Calculated properties

| Formula | Space group | Functional | Result |
|---|---|---|---|
| tetragonal Sr₂Au₅Zn₂ | P4/mmm, #123 | DFT-r2SCAN | field gradient Vzz (Zn) -0.20 ×10²¹ V/m²; field gradient's asymmetry (Zn) 0.00; quadrupole coupling size (Zn) 0.598 MHz; highest NQR line (Zn) 0.179 MHz |
| monoclinic Sc₆Ge₂SiS₃ | C2/m, #12 | DFT-r2SCAN | field gradient Vzz (Ge) -3.30 ×10²¹ V/m²; field gradient's asymmetry (Ge) 0.08; quadrupole coupling size (Ge) 15.6 MHz; highest NQR line (Ge) 2.60 MHz; field gradient Vzz (Si) -1.20 ×10²¹ V/m²; field gradient's asymmetry (Si) 0.21 |
| trigonal Y₂SnI₂ | P3̄m1, #164 | r2SCAN+rVV10 | field gradient Vzz (Y) 0.44 ×10²¹ V/m²; field gradient's asymmetry (Y) 0.00; field gradient Vzz (Sn) -0.28 ×10²¹ V/m²; field gradient's asymmetry (Sn) 0.00; field gradient Vzz (I) -2.32 ×10²¹ V/m²; field gradient's asymmetry (I) 0.00 |
| K2CdSn | Cmcm | DFT-r2SCAN | field gradient Vzz (Sn) -4.95 ×10²¹ V/m²; field gradient's asymmetry (Sn) 0.77 |
| Ti2Mo4Al3C3 | C2/c | DFT-r2SCAN | field gradient Vzz (Ti) 1.81 ×10²¹ V/m²; field gradient's asymmetry (Ti) 0.42; quadrupole coupling size (Ti) 10.8 MHz; highest NQR line (Ti) 2.27 MHz |
| rhombohedral CaHfBi₂ | R3m, #160 | r2SCAN+rVV10 | field gradient Vzz (Ca) -1.48 ×10²¹ V/m²; field gradient's asymmetry (Ca) 0.00; quadrupole coupling size (Ca) 1.46 MHz; highest NQR line (Ca) 0.313 MHz; field gradient Vzz (Hf) -7.70 ×10²¹ V/m²; field gradient's asymmetry (Hf) 0.00 |
| ScVCl6 | C2/c | r2SCAN+U+rVV10 | field gradient Vzz (Sc) 0.44 ×10²¹ V/m²; field gradient's asymmetry (Sc) 0.44; quadrupole coupling size (Sc) 2.36 MHz; highest NQR line (Sc) 0.496 MHz; field gradient Vzz (V) 7.57 ×10²¹ V/m²; field gradient's asymmetry (V) 0.09 |
| C6H9ClN2O6P2 | P-1 | r2SCAN+rVV10 | field gradient Vzz (Cl) 37.2 ×10²¹ V/m²; field gradient's asymmetry (Cl) 0.12; quadrupole coupling size (Cl) 73.5 MHz; highest NQR line (Cl) 36.8 MHz |
| orthorhombic TeS₂ | Pbcn, #60 | r2SCAN+rVV10 | field gradient Vzz (Te) -26.7 ×10²¹ V/m²; field gradient's asymmetry (Te) 0.22; field gradient Vzz (S) -16.6 ×10²¹ V/m²; field gradient's asymmetry (S) 0.89; quadrupole coupling size (S) 27.9 MHz; highest NQR line (S) 15.7 MHz |
| tetragonal Sc₄Au₅Al | P4/mmm, #123 | DFT-r2SCAN | field gradient Vzz (Al) -1.72 ×10²¹ V/m²; field gradient's asymmetry (Al) 0.00; quadrupole coupling size (Al) 6.10 MHz; highest NQR line (Al) 1.83 MHz |
| monoclinic Zn₃AsIBr₂ | Pm, #6 | r2SCAN+rVV10 | field gradient Vzz (As) 3.21 ×10²¹ V/m²; field gradient's asymmetry (As) 0.94; quadrupole coupling size (As) 24.2 MHz; highest NQR line (As) 13.7 MHz; field gradient Vzz (I) -26.7 ×10²¹ V/m²; field gradient's asymmetry (I) 0.11 |
| cubic Ti₆IrBi | Pm3̄, #200 | DFT-r2SCAN | field gradient Vzz (Ti) -4.90 ×10²¹ V/m²; field gradient's asymmetry (Ti) 0.08; quadrupole coupling size (Ti) 29.2 MHz; highest NQR line (Ti) 6.26 MHz |
| trigonal BiTiS₂ | P3m1, #156 | r2SCAN+rVV10 | field gradient Vzz (Bi) 63.8 ×10²¹ V/m²; field gradient's asymmetry (Bi) 0.00; quadrupole coupling size (Bi) 651 MHz; highest NQR line (Bi) 109 MHz; field gradient Vzz (Ti) -2.52 ×10²¹ V/m²; field gradient's asymmetry (Ti) 0.00 |
| cubic Hg₆TiAs₄Cl₇ | Pa3̄, #205 | r2SCAN+rVV10 | field gradient Vzz (Ti) 8.01 ×10²¹ V/m²; field gradient's asymmetry (Ti) 0.33; quadrupole coupling size (Ti) 47.8 MHz; highest NQR line (Ti) 10.1 MHz |
| monoclinic K₂CaCeSe₄ | P2/m, #10 | r2SCAN+rVV10 | field gradient Vzz (Ca) 0.78 ×10²¹ V/m²; field gradient's asymmetry (Ca) 0.07; quadrupole coupling size (Ca) 0.772 MHz; highest NQR line (Ca) 0.165 MHz; field gradient Vzz (Ce) 7.33 ×10²¹ V/m²; field gradient's asymmetry (Ce) 0.93 |
| hexagonal MgSe₂ | P6₃/mmc, #194 | r2SCAN+rVV10 | field gradient Vzz (Mg) 0.48 ×10²¹ V/m²; field gradient's asymmetry (Mg) 0.00; quadrupole coupling size (Mg) 2.30 MHz; highest NQR line (Mg) 0.690 MHz; field gradient Vzz (Se) 55.0 ×10²¹ V/m²; field gradient's asymmetry (Se) 0.00 |
| Ba2Ru2Ge2C | C2/m | DFT-r2SCAN | field gradient Vzz (Ba) -4.21 ×10²¹ V/m²; field gradient's asymmetry (Ba) 0.79; quadrupole coupling size (Ba) 24.0 MHz; highest NQR line (Ba) 13.2 MHz; field gradient Vzz (Ru) 3.87 ×10²¹ V/m²; field gradient's asymmetry (Ru) 0.86 |
| orthorhombic MoCr | Imma, #74 | DFT-r2SCAN | field gradient Vzz (Mo) 1.76 ×10²¹ V/m²; field gradient's asymmetry (Mo) 0.82; quadrupole coupling size (Mo) 0.935 MHz; highest NQR line (Mo) 0.255 MHz; field gradient Vzz (Cr) 1.16 ×10²¹ V/m²; field gradient's asymmetry (Cr) 0.86 |
| KAc(CN2)2 | I422 | DFT-r2SCAN | field gradient Vzz (K) 2.27 ×10²¹ V/m²; field gradient's asymmetry (K) 0.00; quadrupole coupling size (K) 3.32 MHz; highest NQR line (K) 1.66 MHz; field gradient Vzz (Ac) 2.02 ×10²¹ V/m²; field gradient's asymmetry (Ac) 0.00 |
| monoclinic La₅Ni₅Cu₂ | C2/m, #12 | DFT-r2SCAN | field gradient Vzz (Cu) 6.63 ×10²¹ V/m²; field gradient's asymmetry (Cu) 0.34; quadrupole coupling size (Cu) 35.3 MHz; highest NQR line (Cu) 18.0 MHz |
| monoclinic Ba₂Au₆ZnSn | C2/m, #12 | DFT-r2SCAN | field gradient Vzz (Ba) 2.27 ×10²¹ V/m²; field gradient's asymmetry (Ba) 0.34; quadrupole coupling size (Ba) 12.9 MHz; highest NQR line (Ba) 6.60 MHz; field gradient Vzz (Zn) -5.53 ×10²¹ V/m²; field gradient's asymmetry (Zn) 0.81 |
| triclinic C₁₅H₁₅MnN₅O₄ | P1̄, #2 | r2SCAN+rVV10 | field gradient Vzz (Mn) -3.92 ×10²¹ V/m²; field gradient's asymmetry (Mn) 1; quadrupole coupling size (Mn) 31.3 MHz; highest NQR line (Mn) 8.29 MHz |
| hexagonal SrAgAs | P6₃/mmc, #194 | DFT-r2SCAN | field gradient Vzz (As) -8.86 ×10²¹ V/m²; field gradient's asymmetry (As) 0.00; quadrupole coupling size (As) 66.6 MHz; highest NQR line (As) 33.3 MHz |
| tetragonal BaPtGa₆ | P4/mmm, #123 | DFT-r2SCAN | field gradient Vzz (Ba) 3.53 ×10²¹ V/m²; field gradient's asymmetry (Ba) 0.00; quadrupole coupling size (Ba) 20.2 MHz; highest NQR line (Ba) 10.1 MHz |